Formula & Symmetry & System & Functional & Mean lattice thermal conductivity at 300 K by the Boltzmann equation in a learned potential [W/(m K)] & Lattice thermal conductivity in its best direction at 300 K by the Boltzmann equation in a learned potential [W/(m K)] & Lattice thermal conductivity in its worst direction at 300 K by the Boltzmann equation in a learned potential [W/(m K)] & Ratio of the best direction's lattice thermal conductivity to the worst's at 300 K by the Boltzmann equation in a learned potential & Mean lattice thermal conductivity with one isotope of each element at 300 K by the Boltzmann equation in a learned potential [W/(m K)] & Mean width of the phonons, as a share of their frequency, at 300 K by the Boltzmann equation in a learned potential [%] \\
\hline
tetragonal lanthanum oxyselenide & I4/mmm, tetragonal & temperature: 300 & Boltzmann equation in PET-MAD (on a structure that the potential relaxed and DFT didn't) & 8.70 & 11.20 & 3.70 & 3.03 & 8.80 & 1.5 \\
trigonal RaGeTeO$_6$ & P312, trigonal & temperature: 300 & Boltzmann equation in PET-MAD (on a structure that the potential relaxed and DFT didn't) & 7.20 & 8.80 & 4.00 & 2.22 & 7.30 & 1.2 \\